First-principles data

crystal  space group  system  theory  result
SrCaAl  P4/nmm, tetragonal  -  PET-MAD-S 1.6 (machine-learned potential)  E$_{f}$ -0.1 eV per atom
HfMoTi$_{2}$N$_{4}$  Pmmm, orthorhombic  on the lattice of HfZrTi2N4  r2SCAN  density of states within about 0.2 eV of the Fermi energy 0.444 states/eV per atom